First-principles data

zinc-blende AlP (F-43m, No. 216); PBEsol; electron effective mass 0.32 m_e
NaNO2 (Imm2); GLLB-SC; electron effective mass 4.23 m_e
zinc-blende ZnO, +2.4% uniaxial strain along [110], other dimensions held; PBEsol; electron effective mass 0.11 m_e [experiment: unstrained ZnO (wurtzite, P63mc): electron mass = 0.28 m_e (isotropic)]
RbSnAs (P63mc, No. 186); PBEsol; electron effective mass 0.15 m_e
fluorite CdF2, at 5 GPa; GLLB-SC; electron effective mass 0.47 m_e [experiment: CdF2 (Fm-3m) at ambient pressure: electron mass = 0.4 m_e]
RbBiS2 (R-3m, No. 166); r²SCAN; electron effective mass 0.26 m_e
LiNO3 (R-3c); LDA (remark: doubtful); electron effective mass 2.94 m_e
InAl2N3 (I-4m2, No. 119); r2SCAN+D3(BJ); electron effective mass 0.23 m_e